Simulation summary

TM gives Hf₄RhZn (space group P4/mmm, tetragonal) (biaxial ε∥ = +3%, (001) plane) a V/N of 19.1 Å^3/atom.
SG4 predicts that NbTi₂C₂ (space group R3̄m, rhombohedral) has a V/N of 12.1 Å^3/atom.
HISS predicts that Co₄CuAgAl₂ (space group Cmmm, orthorhombic) (biaxial ε∥ = +4.5%, (001) plane) (remark: doubtful: the run may have ended in a false, metastable or unconverged electronic or spin state) has a V/N of 14.0 Å^3/atom.
r2SCAN gives MgYScPt2 (space group F222) a V/N of 20.7 Å^3/atom.
r2SCAN predicts that YInGa2N4 (space group I-4) (-1.2% biaxial strain in the (001) plane) has a V/N of 13.8 Å^3/atom.
r2SCAN gives Hf₃NbC₂N₂ (space group Pmm2, orthorhombic) a V/N of 11.8 Å^3/atom.
HSE06 gives ScLiSSe (space group R3m, rhombohedral) a V/N of 21.2 Å^3/atom.
vdW-DF3-opt1 predicts that Sc₂RuNi (space group P4/mmm, tetragonal) has a V/N of 15.6 Å^3/atom.
MACE-MPA-0 (machine-learned potential) predicts that AlHf4N4 (space group I4/m) (at 16 GPa) has a V/N of 11.5 Å^3/atom.
HSE12 gives TiVW₂ (space group P4/mmm, tetragonal) a V/N of 15.1 Å^3/atom.
rev-vdW-DF2 gives ZrS2 (space group R-3m) (at 1.5 GPa) a V/N of 22.1 Å^3/atom.
PBEsol predicts that Al₄NP₃ (space group Cm, monoclinic) has a V/N of 17.4 Å^3/atom.